Calculated properties

With r²SCAN+rVV10 with HSE06 band edges, we obtain for the Li_Cd defect in orthorhombic Cd3SeS2 (Fdd2) (Wyckoff position 16b at (0.01, 0.42, 0.51), most favourable chemical potential limit for the defect) (remark: further charges may be stable) a charge-state +1 formation energy (E_F at the VB maximum) of 1.30 eV, a charge-state 0 formation energy (E_F at the VB maximum) of 1.13 eV and a charge-state -1 formation energy (E_F at the VB maximum) of 1.41 eV.
With r²SCAN+rVV10 with HSE06 band edges, we obtain for the V_Sr defect in monoclinic Rb2SrThS4 (P2/m) (at the chemical potential limit most favorable to the defect) (remark: further charges may be stable) a charge-state +4 formation energy (E_F at the VB maximum) of 0.89 eV, a charge-state +3 formation energy (E_F at the VB maximum) of 0.79 eV, a charge-state +2 formation energy (E_F at the VB maximum) of 1.02 eV, a charge-state +1 formation energy (E_F at the VB maximum) of 2.14 eV, a charge-state 0 formation energy (E_F at the VB maximum) of 2.97 eV and a charge-state -1 formation energy (E_F at the VB maximum) of 3.74 eV.
With r²SCAN+rVV10 with HSE06 band edges, we obtain for the Li_Cd defect in tetragonal CdBeTe2 (I-42d) (at the chemical potential limit most favorable to the defect) a charge-state 0 formation energy (E_F at the VB maximum) of 0.92 eV and a charge-state -1 formation energy (E_F at the VB maximum) of 0.98 eV.
With r²SCAN+rVV10 with HSE06 band edges, we obtain for the Y_Sr defect in rocksalt SrS (at the chemical potential limit most favorable to the defect) (remark: further charges may be stable) a charge-state +1 formation energy (E_F at the VB maximum) of -2.80 eV and a charge-state 0 formation energy (E_F at the VB maximum) of 0.59 eV.
With r²SCAN+rVV10 with HSE06 band edges, we obtain for the Ca_Ba defect in trigonal Ba2CaTe3 (P-3m1) (at the chemical potential limit most favorable to the defect) a charge-state +2 formation energy (E_F at the VB maximum) of 0.50 eV, a charge-state +1 formation energy (E_F at the VB maximum) of 0.31 eV and a charge-state 0 formation energy (E_F at the VB maximum) of 0.12 eV.
With r²SCAN with HSE06 band edges, we obtain for Cu vacancy in AgCuAl2S4 (I-42m) (in the growth that favours it most) a charge-state 0 formation energy (E_F at the VB maximum) of 0.55 eV and a charge-state -1 formation energy (E_F at the VB maximum) of 0.80 eV.
Calculations on the V_Si defect in tetragonal Cd2GeSiAs4 (I-4) (at the chemical potential limit most favorable to the defect) with r²SCAN+rVV10 with HSE06 band edges (remark: further charges may be stable) yield a charge-state +2 formation energy (E_F at the VB maximum) of 1.71 eV, a charge-state +1 formation energy (E_F at the VB maximum) of 1.76 eV, a charge-state 0 formation energy (E_F at the VB maximum) of 1.58 eV, a charge-state -1 formation energy (E_F at the VB maximum) of 2.56 eV, a charge-state -2 formation energy (E_F at the VB maximum) of 3.35 eV and a charge-state -3 formation energy (E_F at the VB maximum) of 4.49 eV.
With r²SCAN with HSE06 band edges, we obtain for the H_i defect in orthorhombic MgPd2PtO6 (Cmmm) (in equilibrium with the competing phases the host would decompose into) a charge-state +1 formation energy (E_F at the VB maximum) of 0.95 eV and a charge-state 0 formation energy (E_F at the VB maximum) of 1.41 eV.
With r²SCAN+rVV10 with HSE06 band edges, we obtain for the Ni_Sn defect in monoclinic CdSnSbP (Cc) (at the chemical potential limit most favorable to the defect) a charge-state 0 formation energy (E_F at the VB maximum) of 1.99 eV, a charge-state -1 formation energy (E_F at the VB maximum) of 2.27 eV, a charge-state -2 formation energy (E_F at the VB maximum) of 2.87 eV and a charge-state -3 formation energy (E_F at the VB maximum) of 4.09 eV.
With r²SCAN with HSE06 band edges, we obtain for O on P's site in luzonite-type InGa3P4 (P-43m) (in the growth that favours it most) a charge-state +1 formation energy (E_F at the VB maximum) of 1.00 eV, a charge-state 0 formation energy (E_F at the VB maximum) of 2.34 eV and a charge-state -1 formation energy (E_F at the VB maximum) of 3.21 eV.
With r²SCAN with HSE06 band edges, we obtain for the Mo_i defect in hexagonal MoO3 (P6_3/m) (in equilibrium with the competing phases the host would decompose into) (remark: further charges may be stable) a charge-state 0 formation energy (E_F at the VB maximum) of 8.11 eV and a charge-state -2 formation energy (E_F at the VB maximum) of 17.16 eV.
With r²SCAN with HSE06 band edges, we obtain for the V_Ge defect in stannite Cu2HgGeS4 (at the chemical potential limit most favorable to the defect) (remark: further charges may be stable) a charge-state +2 formation energy (E_F at the VB maximum) of 2.36 eV, a charge-state +1 formation energy (E_F at the VB maximum) of 2.76 eV, a charge-state 0 formation energy (E_F at the VB maximum) of 3.00 eV, a charge-state -1 formation energy (E_F at the VB maximum) of 3.77 eV, a charge-state -2 formation energy (E_F at the VB maximum) of 4.30 eV and a charge-state -3 formation energy (E_F at the VB maximum) of 5.64 eV.